Computed values

Fr₂TlAlF₆ (110) in #225, film thickness 6.4 Å
functional: DFT (r2SCAN)
electron affinity: 1.44 eV

YBr₃ in #148, two-dimensional (2D) nanosheet, 4 layers thick
functional: MS-B86bl
electron affinity: 3.10 eV

BeZnS₂, (010)-cut slab, ~12 Å thick ({10-10} of the parent hexagonal lattice)
functional: WC
electron affinity: 2.98 eV

Mg₃SeTe₂ (010) in #9, film thickness 13.3 Å
functional: WC
electron affinity: 3.19 eV

In₂Ga₂N₃As (11-20) in #156, film thickness 3.5 Å
functional: hybrid DFT (HSE06)
electron affinity: 3.35 eV

In₂PSb (100) in #46, film thickness 10.9 Å
functional: HISS+SOC
electron affinity: 3.96 eV

MgSn₄Te₅ (11-20) in #166, film thickness 8.8 Å
functional: vdW-DF-cx
electron affinity: 3.79 eV

YScInN₃ (100) in #129, film thickness 9.9 Å
functional: HISS
electron affinity: 2.50 eV

KNaPH (11-20) in #156, film thickness 9.9 Å
functional: DFT (r2SCAN)
electron affinity: 2.02 eV

Fr4RbBr5 in Immm, (100) surface, 10.2 Å film
functional: HSEsol
electron affinity: 1.52 eV

Ga₄Se₃Te₃ (010) in #8, film thickness 4.0 Å
functional: r2SCAN+rVV10
electron affinity: 3.84 eV

SnHg₃S₄ (100) in #121, film thickness 12.0 Å
functional: hybrid DFT (HSE06)
electron affinity: 4.02 eV